DFT results

compound; symmetry; case; theory; lowest zone-centre optic mode frequency (negative when imaginary) [cm-1]
trigonal As₂Ge₂Te₅; P3̄m1; +1.2% biaxial strain parallel to (0001); rVV10; -84.97